{"compound": "WMo₈", "space_group": "I4/mmm", "system": "+1.2% biaxial strain in the (100) plane", "method": "BEEF-vdW", "DOS within ~0.2 eV of EF [states/eV per atom]": 0.626}
{"compound": "Ta₂CuAl₅", "space_group": "P4/mmm", "method": "DFT (PBEsol)", "average volume per atom [Å^3/atom]": 15.4}
{"compound": "ordered Mg₀.₇₅Zn₀.₂₅O", "space_group": "Pmm2", "method": "DFT (PBEsol)", "remark": "without LO-TO splitting", "top zone-centre optical mode [cm-1]": 549}
{"compound": "RbAsS2", "space_group": "Cc", "system": "+2% biaxial strain in the (010) plane", "method": "DFT (r2SCAN)", "min. optical phonon freq. at Γ (imag. as negative) [cm-1]": 31.18, "direction-averaged optical dielectric constant": 3.883, "n∞ (orientational average)": 1.971}
{"compound": "Heusler YPd₂Sn", "method": "PET-OMAD-S (machine-learned potential)", "min. optical phonon freq. at Γ (imag. as negative) [cm-1]": 69.58}
{"compound": "NiIr₇", "space_group": "Fm-3m", "method": "DFT (PBEsol)", "average volume per atom [Å^3/atom]": 13.7}
{"compound": "Cd2Hg3Te5", "space_group": "R3m", "system": "-3% biaxial strain in the (0001) plane, other dimensions held", "method": "DFT (r2SCAN)", "average nearest-neighbor distance [Å]": 2.785, "smallest first-neighbour distance of tellurium [Å]": 2.781, "longest center-to-vertex distance in the Te coordination polyhedron [Å]": 2.796}
{"compound": "Ba₂BiNbO₆", "space_group": "C2/m", "method": "MACE-MPA-0 (machine-learned potential)", "min. optical phonon freq. at Γ (imag. as negative) [cm-1]": 38.00}
{"compound": "ordered Mg₀.₅Zn₀.₅O", "space_group": "Cmmm", "system": "+0.5% biaxial strain in the (001) plane", "method": "rigid-ion Morse (force field)", "average volume per atom [Å^3/atom]": 12.4}
{"compound": "SrCaPI", "space_group": "R3m", "method": "hybrid DFT (HSE06)", "computed min. direct gap [eV]": 2.632, "hole effective mass (harmonic mean over directions) [mₑ]": 0.727}
{"compound": "MgHg3SeTe3", "space_group": "Amm2", "method": "DFT (PBEsol)", "crystal density [g/cm³]": 6.901, "average nearest-neighbor distance [Å]": 2.723, "unit-cell parameter a [Å]": 4.541, "cell length b [Å]": 9.039, "lattice parameter c [Å]": 12.75, "average Hg-site bond length (4 nearest neighbors) [Å]": 2.775}
{"compound": "RbKNa₂S₂", "space_group": "P4mm", "method": "DFT-LDA", "computed E_gap [eV]": 2.14}